DFT results

* molybdenum-doped Zn2SnO4 (P4122) with Mo substituting on 3.12% of Zn sites (7.7×10²⁰ cm⁻³), ordered neutral dopants, site CN = 6 (O neighbors), undoped-host lattice (r2SCAN), w/o SOC: r2SCAN (remark: not checked against measurements) Mo-projected weight of the conduction-band edge 1.7 %, energy of the minority-spin conduction band edge relative to the majority-spin edge 0.007 eV